rev-vdW-DF2 run on CH3CCHC(CH2)O on η2-CuAl(001) with mixed Al/Cu termination (cell axes ordered b < c < a) finished: adsorbate net charge from Bader charge analysis = -1.67 e, ΔΦ (after minus before adsorption) at one adsorbate per 1.23 nm² = -0.15 eV, top harmonic vibrational frequency of the adsorbed species = 3078 1/cm